Simulation summary

HfTiRhAu3 (space group P4mm), 1 + 1 superlattice by rMS-RPBEl -> computed band gap E_g 0.00 eV